Calculated properties

Within rSCAN, Au2Mn [I4/mmm, tetragonal] (+0.8% (001) biaxial strain) is found to have a density of states within about 0.2 eV of the Fermi energy of 0.328 states/eV per atom, an avg. Fermi velocity vF of 8.466 10⁵ m/s, a spin polarisation in the vicinity of the Fermi level of -16.18 %, a largest single-site spin moment (m_max) of 4.118 μB, a strain energy of -0.210 meV atom⁻¹ and a mean in-plane normal stress in the tension-positive convention of 0.818 GPa. In experiments on unstrained Au2Mn (tetragonal, I4/mmm), the ordered moment is 3.04 μB (for Mn, 290 K).

BiGaNi2 [Pmc21, orthorhombic] (+2.4% [001] uniaxial strain) was studied in PBE, where its density of states within about 0.2 eV of the Fermi energy equals 0.358 states/eV per atom.

Zr2P3I3 [Pm] was studied in MS2, where its density of states within about 0.2 eV of the Fermi energy equals 0.199 states/eV per atom.

Within TPSS, Ni5Pt [P2/m, monoclinic] (+2.25% [010] uniaxial strain) is found to have a density of states within about 0.2 eV of the Fermi energy of 1.486 states/eV per atom, a spin polarisation in the vicinity of the Fermi level of -73.02 % and a largest single-site spin moment (m_max) of 0.732 μB.

Within r2SCAN+rVV10, PtZr [Pm-3m, cubic] is found to have a density of states within about 0.2 eV of the Fermi energy of 0.957 states/eV per atom and an avg. Fermi velocity vF of 5.622 10⁵ m/s.

Within PBE, Ge2NbSi2Ti3 [Pmmm, orthorhombic] (-1.5% [001] uniaxial strain) is found to have a density of states within about 0.2 eV of the Fermi energy of 0.613 states/eV per atom, a strain energy of 1.331 meV atom⁻¹ and a uniaxial stress (tension positive) of -1.923 GPa.

Ta2Nb2WB5 [R-3m] (on the lattice of Ta2Nb2WC5) was studied in PW91, where its density of states within about 0.2 eV of the Fermi energy equals 0.232 states/eV per atom.

CNa6S [Pmmm, orthorhombic] (1.5 GPa) was studied in PBEsol, where its density of states within about 0.2 eV of the Fermi energy equals 0.298 states/eV per atom.

Within LAK, W (tungsten) [Im-3m, cubic] is found to have a density of states within about 0.2 eV of the Fermi energy of 0.351 states/eV per atom and an avg. Fermi velocity vF of 8.825 10⁵ m/s.

Within revPBE, Re2TaTi [Pmmm, orthorhombic] (+1% (010) biaxial strain) is found to have a density of states within about 0.2 eV of the Fermi energy of 0.497 states/eV per atom.

Within r2SCAN, Au4MgSn [F-43m, cubic] is found to have a density of states within about 0.2 eV of the Fermi energy of 0.286 states/eV per atom.

TaVMoSi6 [P2] (-1.2% biaxial strain in the (001) plane) was studied in PBEsol, where its density of states within about 0.2 eV of the Fermi energy equals 0.378 states/eV per atom.